Computed values

SiGeO4 (space group I-4) (+1.8% shear strain between [100] and [001]) was studied in HSE, where its theoretical band gap equals 6.82 eV.